Computed values

compound, symmetry, case, theory, remark, result
Ag, Fm-3m, "three-layer (111) twin lamella, both interfaces combined", r2SCAN meta-GGA, rough, expansion normal to the fault 0.02 Å
Re, P63/mmc, extrinsic stacking fault (ESF) on (0001), r2SCAN meta-GGA, rough, expansion normal to the fault 0.02 Å
SiC, F-43m, "(111) CTB, twinned by rotation, not reflection, both in-plane axes shortened by 2%", r2SCAN meta-GGA, -, expansion normal to the fault 0.007 Å; step in an electron's potential energy across the fault (going towards the cation face) 0.108 eV
AlNi, Pm-3m, "antiphase domain boundary on (112), R = 1/2[11-1]", r2SCAN meta-GGA, rough, expansion normal to the fault 0.14 Å
GaAs, P63mc, "(11-20) prismatic stacking fault, R = 1/2[1-101]", r2SCAN meta-GGA, -, expansion normal to the fault 0.24 Å
BAs, F-43m, "antiphase domain boundary on (110), translated along the interface relative to the ideal geometry", r2SCAN meta-GGA, -, expansion normal to the fault 0.004 Å
InP, P63mc, "(11-20) prismatic stacking fault, R = 1/2[1-101]", r2SCAN meta-GGA, -, expansion normal to the fault 0.271 Å
intrinsic fault in the (111) stacking of a random fcc Cu0.917Pd0.083 alloy, -, before any segregation, r2SCAN meta-GGA, rough, expansion normal to the fault 0.02 Å
intrinsic fault in the (111) stacking of a random fcc Cu0.917Ge0.083 alloy, -, before any segregation, r2SCAN meta-GGA, rough, expansion normal to the fault 0.01 Å
ZnS, F-43m, "(111) CTB, rotation twin, +3% strain along the plane normal (tension positive), mechanical work at that constant stress taken into account", r2SCAN meta-GGA, -, expansion normal to the fault 0.006 Å; step in an electron's potential energy across the fault (going towards the cation face) 0.008 eV
InAs, F-43m, "intrinsic stacking fault (ISF) on (111), hole concentration 10×10²⁰ cm⁻³", r2SCAN meta-GGA, -, expansion normal to the fault 0.03 Å
halfway point of the 1/2[1-11](110) slip path in a random bcc W0.75Ta0.25 alloy, -, before any segregation, r2SCAN meta-GGA, rough, expansion normal to the fault 0.19 Å